DFT results

We ran DFT-HSE06 on tetragonal TaRh (P4/nmm, No. 129) and found that its density of states within about 0.2 eV of the Fermi level is 0.611 states/eV per atom. We ran DFT-PBEsol on tetragonal WRh₂Al (P4/mmm, No. 123) (+2% biaxial strain parallel to (100)) and found that its density of states within about 0.2 eV of the Fermi level is 0.358 states/eV per atom, its mean Fermi velocity is 5.515 10⁵ m/s, its energy relative to the unstrained cell is 16.94 meV/atom and its mean in-plane stress, positive in tension is 9.709 GPa. When InSnSb (I4mm) is calculated with DFT-HSE06, the density of states within about 0.2 eV of the Fermi level is 0.448 states/eV per atom and the mean Fermi velocity is 12.30 10⁵ m/s. We ran DFT-r2SCAN on monoclinic TaCrNb₂C₄ (C2/m, No. 12) and found that its density of states within about 0.2 eV of the Fermi level is 0.315 states/eV per atom, its spin polarisation near the Fermi level is -3.97 % and its largest spin moment on one atom is 2.343 μB.